DFT results

[hybrid DFT (HSE06)] monoclinic HfO2 in P21/c, no. 14, W(Hf)-V(O) associate, O site with Hf coordination number 3 and average bond distance 2.08 Å, supercell moment 2 μB for charge 0, 3 μB for charge -1, metastable atomic arrangement for charge 0: generalised configuration coordinate offset ΔQ between the 0 and -1 charge states = 2.19 amu^½ Å, largest atom displacement on changing charge state, 0/-1 = 0.15 Å
[DFT (r2SCAN)] anatase TiO2 in I41/amd, Fe on Ti's site, net spin 3 μB at charge +1 and 4 μB at charge 0 (remark: the same atoms are lower as another defect): generalised configuration coordinate offset ΔQ between the +1 and 0 charge states = 1.36 amu^½ Å, largest atom displacement on changing charge state, +1/0 = 0.10 Å
[HISS] bixbyite In2O3 in Ia-3, Mg on In's site, on the In site with 6 O neighbours at a mean 2.19 Å, net spin 2 μB at charge +1 and 1 μB at charge 0 (remark: the same atoms are lower as another defect): generalised configuration coordinate offset ΔQ between the +1 and 0 charge states = 5.51 amu^½ Å, largest atom displacement on changing charge state, +1/0 = 0.29 Å
[hybrid DFT (HSE06)] InGaZnO4 in P2/m, no. 10, Si(Ga)-V(In) associate, cation-ordered model, 6-fold O-coordinated In site, mean neighbour distance 2.19 Å, spin moment 2 μB at charge +2 and 1 μB at charge +1 (remark: the same atoms are lower as another defect): generalised configuration coordinate offset ΔQ between the +2 and +1 charge states = 3.01 amu^½ Å, largest atom displacement on changing charge state, +2/+1 = 0.19 Å